Computed values

| Formula | Case | Method | Remark | Diffusion jump length λ [Å] | Largest net host-atom displacement for the hop across the barrier [Å] | ΔE‡ for that one hop from the shallower to the deeper site (coarser settings) [eV] | Saddle-point energy of that single hop relative to its lower-energy endpoint (lower-precision settings) [eV] |
|---|---|---|---|---|---|---|---|
| compacted SiO2 glass | one Ne atom, at one cell's bottleneck, in a ring of 8 Si and 8 O atoms, centred 2 Å from the nearest atom of the undisturbed glass, closest contact Ne to O 2.31 Å | r2SCAN+rVV10 | the glass is a bond-switching model | 3.1 | 0.2 | 0.30 | 0.57 |